{"compound": "amorphous SiO2 with 1.4 free OH per nm²", "system": "one impact of a neutral 5 eV F atom, incident along the normal, aimed at a point 0.1 Å from the highest Si atom, on a line that passes 1.28 Å from O at the top and 1.96 Å from H 0.1 Å above the top, slab at 0 K, depths below the host's highest atom, negative above it", "method": "r2SCAN molecular dynamics", "remark": "the total energy wasn't well conserved; one trajectory, not a mean; a learned potential made the glass", "change in potential energy ΔU at t = 1.3 fs [eV]": -0.12, "change in potential energy ΔU at t = 9.9 fs [eV]": -0.35, "change in potential energy ΔU at t = 18.5 fs [eV]": -0.20, "change in potential energy ΔU at t = 28 fs [eV]": 0.89, "change in potential energy ΔU at t = 34 fs [eV]": 1.88, "change in potential energy ΔU at t = 47.5 fs [eV]": 1.46}